Computed values

| Formula | Symmetry | Theory | Result |
|---|---|---|---|
| C13H15Cl2NO | P21 | HSE06 | theoretical energy gap 5.16 eV |
| MoScMg2O6 | P1 | r2SCAN+U | V_zz(Sc) 2.73 ×10²¹ V/m²; asymmetry parameter of the electric field gradient at Sc 0.32; absolute value of eQV_zz/h at the scandium nucleus 14.5 MHz; maximum scandium nuclear quadrupole resonance (NQR) frequency 3.08 MHz; V_zz(Mo) 10.7 ×10²¹ V/m²; asymmetry parameter of the electric field gradient at Mo 0.10 |
| PuCs2I2Cl4 | C2/m | HSE06 | theoretical minimum vertical gap between the valence and conduction bands 2.04 eV |
| CuPd5Mg2 | Pbam | r2SCAN | C_abs/V of a small sphere in water (400–700 nm) 19 μm²/μm³; C_abs/V of a small sphere in water (700–1350 nm) 5.8 μm²/μm³ |
| ZrTiSe3 | C2/m | r2SCAN | plasma frequency 2.38 eV; rms band velocity at the Fermi level 3.35 ×10⁵ m/s; bulk resistivity × electron mean free path 31.0 ×10⁻¹⁶ Ω m²; minimum plasma energy ħω_p 1.49 eV; largest principal plasma frequency 3.31 eV; ρλ along the most favorable axis 17.0 ×10⁻¹⁶ Ω m² |
| CeCs2I4Br2 | C2/m | HSE06 | theoretical energy gap 1.83 eV |
| Ag2Ti3 | I4/mmm | r2SCAN | plasma frequency 2.30 eV; rms band velocity at the Fermi level 2.17 ×10⁵ m/s; bulk resistivity × electron mean free path 22.6 ×10⁻¹⁶ Ω m²; minimum plasma energy ħω_p 1.90 eV; largest principal plasma frequency 2.47 eV; ρλ along the most favorable axis 20.0 ×10⁻¹⁶ Ω m² |
| Ba2AgN | R3m | r2SCAN+rVV10 shifted to the HSE06 gap | static refractive index n(0) 3.52; ε_inf 12.4; index of refraction n for 589 nm light 3.74; long-wavelength Δn 0.258; 589 nm birefringence 1.230; direct absorption onset at α = 1 μm⁻¹ 1.03 eV |
| Mo4FeB3 | I4/mcm | r2SCAN | product of resistivity and electron mean free path along the least favourable axis 18.5 ×10⁻¹⁶ Ω m² |
| AlGaBr4 | Pnna | r2SCAN + SOC | SOC-induced valence-band spin splitting 0.00 meV; coefficient α of the SOC-induced valence-band spin splitting 0.00 eV Å; conduction band spin-splitting energy 0.00 meV; coefficient α of the linear-in-k spin splitting in the conduction band 0.00 eV Å |
| Cu2Hf3Ge3 | Cmcm | r2SCAN | average interband ε₂ between 800 and 2500 nm 29 |
| BaPbSn | P3m1 | r2SCAN | enthalpy of formation -0.67 eV atom⁻¹ |
| BaGaAl | Cm | r2SCAN | average interband ε₂ between 800 and 2500 nm 21 |
| Tc2PbBaO8 | C2/m | r2SCAN | volume 16.3 Å³ per atom |
| La4Rh2Au5 | P2/m | r2SCAN | V_zz(Rh) -12.8 ×10²¹ V/m²; asymmetry parameter of the electric field gradient at Rh 0.99 |
| IrYb2LiO6 | P21/c | r2SCAN | abs(m_spin) on Yb (SOC) 0.75 μ_B; abs(m_spin) on Ir (SOC) 0.77 μ_B; abs(m_spin) on O (SOC) 0.11 μ_B |